{"compound": "Co2Pt2PdNi", "space_group": "P4mm", "system": "+0.75% biaxial strain parallel to (001)", "method": "LDA", "calculated electronic band gap [eV]": 0.0}
{"compound": "Be2SnGePAs3", "space_group": "P1", "method": "r²SCAN", "calculated electronic band gap [eV]": 0.9}
{"compound": "Ag2HgSiS2Te2", "space_group": "C2", "method": "GW (G0W0 from r²SCAN)", "calculated electronic band gap [eV]": 1.2}
{"compound": "TiNi4Al5", "space_group": "P4/mmm", "system": "+2% biaxial strain in (001), no Poisson relaxation", "method": "HSE", "calculated electronic band gap [eV]": 0.0}
{"compound": "Hf2ZrNbS8", "space_group": "P3m1", "system": "at 8 GPa", "method": "PBEsol+DMFT", "calculated electronic band gap [eV]": 0.0}
{"compound": "CuIn4AlTe8", "space_group": "P-42m", "method": "GW (G0W0 from PBEsol)", "calculated electronic band gap [eV]": 0.8}
{"compound": "TiPtCo2Si4", "space_group": "Pm", "method": "GGA-PBEsol", "calculated electronic band gap [eV]": 0.0}
{"compound": "CsGeSbI6", "space_group": "P-31m", "method": "GGA-PBEsol", "calculated electronic band gap [eV]": 0.4}
{"compound": "KHSO3", "space_group": "P-1", "method": "r²SCAN", "calculated electronic band gap [eV]": 5.3}
{"compound": "gamma-Ni2SiO4", "system": "at 20 GPa", "method": "revM06", "calculated electronic band gap [eV]": 7.5}
{"compound": "Fe2PtAlC", "space_group": "P4/mmm", "system": "with the lattice vectors of Fe2NiAlC", "method": "LDA", "calculated electronic band gap [eV]": 0.0}
{"compound": "Nb2RuAl3", "space_group": "P63/mmc", "method": "HISS", "calculated electronic band gap [eV]": 0.0}
{"compound": "W2Zr2Se3Te5", "space_group": "P3m1", "method": "HSEsol", "calculated electronic band gap [eV]": 0.0}
{"compound": "Tl2CdZnF6", "space_group": "Fm-3m", "method": "HSE", "calculated electronic band gap [eV]": 5.3}
{"compound": "BiTaSe4", "space_group": "C2/m", "method": "rev-vdW-DF2", "calculated electronic band gap [eV]": 0.0}
{"compound": "CaWO4", "space_group": "R-3m", "system": "on the lattice of CaUO4", "method": "M06-SX", "calculated electronic band gap [eV]": 2.9}
{"compound": "In2CS", "space_group": "I-42d", "system": "uniaxially strained by +4.5% along [110]", "method": "GGA-PBEsol", "calculated electronic band gap [eV]": 0.5}
{"compound": "Rb3SbBr6", "space_group": "Fm-3m", "method": "HSE06@PBE", "calculated electronic band gap [eV]": 3.6}
{"compound": "HfTiNb2Si4", "space_group": "Pmmm", "method": "HSE", "calculated electronic band gap [eV]": 0.0}
{"compound": "CuMgAlSe3", "space_group": "Cm", "method": "B3LYP", "calculated electronic band gap [eV]": 2.3}
{"compound": "C26H12S8", "space_group": "P-1", "method": "TASK", "calculated electronic band gap [eV]": 1.8}
{"compound": "Pt2Pd5", "space_group": "C2/m", "system": "+2% biaxial strain in (001), no Poisson relaxation", "method": "WC", "calculated electronic band gap [eV]": 0.0}
{"compound": "Cd4Mg2SeTe5", "space_group": "Cm", "method": "r²SCAN", "calculated electronic band gap [eV]": 1.6}
{"compound": "SrIn", "space_group": "R-3m", "system": "initially R-3m", "method": "HSE", "calculated electronic band gap [eV]": 0.0}